{"compound": "rutile SnO2", "space_group": "P42/mnm", "system": "niobium-zinc pair (Nb_{Sn}–Zn_{Sn}), net charge +1, spin quantum number 1, approx. C1 local symmetry", "method": "HSE06", "net spin on all the Nb atoms [electrons]": 0.00, "net spin on all the O atoms [electrons]": 2.04, "net spin on all the Sn atoms [electrons]": -0.03, "net spin on all the Zn atoms [electrons]": 0.00}